| Crystal | Symmetry | System | Method | Remark | Result |
|---|---|---|---|---|---|
| scheelite-type LuO4V | I4_1/a, #88 | temp. 300 K | DFT (r2SCAN) | - | phonon frequency below which 50% of the heat is carried 63 cm⁻¹; phonon frequency below which 90% of the heat is carried 256 cm⁻¹ |
| Na2Li3FeO4 | Pnnm | - | r2SCAN+U | - | root-mean-square displacement of Na along one axis at 298 K 0.121 Å; root-mean-square displacement of Li along one axis at 298 K 0.105 Å; root-mean-square displacement of Fe along one axis at 298 K 0.073 Å; root-mean-square displacement of O along one axis at 298 K 0.092 Å |
| O3TiZn | R-3c, #167 | hole transport | r2SCAN+SOC | - | Seebeck coefficient S at T = 900 K and doping concentration 1e+18 cm⁻³ 857 μV K⁻¹; Seebeck coefficient S at T = 900 K and doping concentration 1e+19 cm⁻³ 659 μV K⁻¹; Seebeck coefficient S at T = 900 K and doping concentration 1e+20 cm⁻³ 461 μV K⁻¹; Seebeck coefficient S at T = 900 K and doping concentration 1e+21 cm⁻³ 269 μV K⁻¹ |
| Ca2CrSbO6 | P21/c | at 300 K | r2SCAN+U | - | phonon frequency at 50% of cumulative κ_lat (grain size 100 nm) 99 cm⁻¹; phonon frequency at 90% of cumulative κ_lat (grain size 100 nm) 281 cm⁻¹ |
| BaN2Sn | I-42d, #122 | - | hybrid DFT (HSE06) | - | ε_∞ 5.87; optical index n 2.42; optical anisotropy Δn 0.139; normal-incidence reflectance below the band gap 0.173; high-frequency polarizability α_∞ 11.0 Å³ per formula unit |
| xenotime-type LuO4P | - | temp. 600 K | DFT (r2SCAN) | - | median phonon MFP for thermal transport 35 nm; median heat-carrier speed 3.3 km s⁻¹; median lifetime of heat-carrying phonons 11 ps |
| Sb2Se3 | Fdd2, #43 | hole transport | r2SCAN+SOC | The undoped crystal's own electrons and holes change the coefficient by 10 μV/K or more up to 10¹⁸ per cm³ at 300 K, up to 10¹⁹ at 600 K and up to 10²⁰ at 900 K, and the second set's often at heavier doping and lower temperature too. Those values, of which some even have their sign reversed, hang on the gap, and on giving electrons and holes the same relaxation time. r2SCAN usually makes a gap too narrow. HSE06 gives these bands a gap of 0.39 eV | Seebeck coefficient S at room temperature and doping concentration 1e+18 cm⁻³ 352 μV K⁻¹; Seebeck coefficient S at room temperature and doping concentration 1e+19 cm⁻³ 189 μV K⁻¹; Seebeck coefficient S at room temperature and doping concentration 1e+20 cm⁻³ 97 μV K⁻¹; Seebeck coefficient S at room temperature and doping concentration 1e+21 cm⁻³ 50 μV K⁻¹ |
| CaH4N2 | P2_1/c, #14 | hole transport | r2SCAN+SOC | - | peak τ-scaled power factor σS²/τ at room temperature 28 ×10¹⁰ W/(m K² s); peak τ-scaled power factor σS²/τ at 600 K 53 ×10¹⁰ W/(m K² s); peak τ-scaled power factor σS²/τ at 900 K 60 ×10¹⁰ W/(m K² s) |